Simulation summary

Calculations on Y3Sn5 (space group Fdd2) with DFT-r2SCAN yield a crystal density of 6.57 g/cm^3, a formation energy with respect to competing phases of 66 meV/atom, a cohesive energy of 4.21 eV per atom and a DOS(E<sub>F</sub>) of 0.38 per eV per atom.
With DFT-r2SCAN, we obtain for Gd12Ta3NbO28 (space group C2/m) (remark: the magnetic order is undecided) a maximum atomic magnetic moment μ<sub>max</sub> of 6.88 μB, a volume magnetization μ<sub>0M</sub> of 0.55 T and a ferromagnetic stabilization energy relative to the lowest competing magnetic order of -3 meV per magnetic atom.
Calculations on the (0 1 0) ScRh<sub>2</sub>Sn<sub>2</sub> surface (space group Pmmn, #59) with DFT-r2SCAN yield an E<sub>vac</sub> − E<sub>F</sub> of 4.0 eV.
With r2SCAN+rVV10, we obtain for the (1 0 0) Cu<sub>2</sub>ZnGeTe<sub>2</sub>S<sub>2</sub> surface (space group C2, #5) an ionisation energy of 4.8 eV.